DFT results

With r2SCAN+rVV10, we obtain for Na2UPuTe4 in P2/m a spin polarisation of current of 100 %.

With r2SCAN, we obtain for GeTe2O6 in C2/c a mean Bader charge (Ge) of 2.50 e, a mean Bader charge (Te) of 2.45 e and a mean Bader charge (O) of -1.23 e.

With r2SCAN, we obtain for Ca2CuZn2P3 in P63/mmc an electrons per atom (filled shells, Cu 3d) of 9.8, a band centre from the valence band top (filled shells, Cu 3d) of -3.57 eV, an electrons per atom (filled shells, Zn 3d) of 10, a band centre from the valence band top (filled shells, Zn 3d) of -8.09 eV, an electrons per atom (filled shells, P 3p) of 4.8 and a band centre from the valence band top (filled shells, P 3p) of -3.54 eV.

With r2SCAN + spin-orbit coupling, we obtain for SrPb2UO8 in Cmmm a valence spin splitting of 0.00 meV, a valence spin splitting coefficient α of 0.00 eV Å, a conduction spin splitting of 0.00 meV and a conduction spin splitting coefficient α of 0.00 eV Å.

Calculations on Ca2Pt2P in C2/c with r2SCAN yield a field gradient Vzz (Ca) of -3.17 ×10²¹ V/m², a field gradient's asymmetry (Ca) of 0.89, a quadrupole coupling size (Ca) of 3.13 MHz, a highest NQR line (Ca) of 0.614 MHz, a field gradient Vzz (P) of 3.52 ×10²¹ V/m² and a field gradient's asymmetry (P) of 0.76.

With r2SCAN+rVV10, we obtain for CsBCl3 in Pnnm a formation energy of -1.64 eV per atom.

With r2SCAN, we obtain for ScPtAs in F-43m a mean Bader charge (Sc) of 1.66 e, a mean Bader charge (Pt) of -1.23 e and a mean Bader charge (As) of -0.43 e.

With r2SCAN, we obtain for Mg2ZrIr2 in Cmmm a permittivity at 633 nm (ε1) of -0.52 and a permittivity at 633 nm (ε2) of 27.